crystal; symmetry; system; theory; result
BrOSr; C2/m, No. 12; -; MACE-MPA-0+D3(BJ) (machine-learned potential); mean atomic volume 24.6 Å³/atom
SZn; P3m1, No. 156; (10-10)-plane biaxial strain: -0.5%; LDA; "strain energy 0.440 meV/atom; avg. in-plane stress (+ = tension) -0.752 GPa"
Ga5InNPSb4; Pmm2, No. 25; -; GGA-PBEsol; formation energy per atom -0.10 eV atom⁻¹
AgAs4Ba2Li3Sr2; Imm2, No. 44; -; r²SCAN; formation energy per atom -1.13 eV atom⁻¹
CdF2H2O2Sr; Pm, No. 6; same cell size and shape as CaCdH2O2F2; r²SCAN+D3(BJ)-ATM; static k value 8.0
AsCaMg2Sb; P3m1, No. 156; -; PET-OMAD-S (machine-learned potential); "G_H 30.00 GPa; E_VRH 73.60 GPa; C11 87.36 GPa; C12 31.91 GPa; C13 24.37 GPa; C33 71.26 GPa"
rutile O2V; -; -; LDA+U; "DOS within ~0.2 eV of E_F 0.615 states/eV per atom; near-E_F spin polarization 100 %; maximum spin magnetic moment on a single atom 1.146 Bohr magnetons"
SnMoSe4; Cm; -; HSE; calculated E_g 0.00 eV
Al6YZr2; P6/mmm, No. 191; -; MACE-MPA-0 (machine-learned potential); "C44 88.63 GPa; polycrystalline Poisson's ratio ν (Hill average) 0.197; longitudinal acoustic velocity (polycrystalline average) 6.673 km/s; speed of sound (shear waves, polycrystal) 4.099 km/s; elastic Debye temperature θ_D 507.7 K"
Mo3N4V; P-6m2, No. 187; -; GGA-PBEsol; formation energy per atom -0.79 eV atom⁻¹
CaO6PbSrZr; R3, No. 146; uniaxial [1-100] strain of +0.8%; r²SCAN; mean atomic volume 14.1 Å³/atom
Rb3ClIBr; Imm2; -; GGA-PBEsol; "Γ-point frequency of the computational cell's topmost phonon branch 118.5 cm^-1; ΔE_mix vs. Immm Rb3ClBr2 and Immm Rb3ClI2 5.105 meV/atom"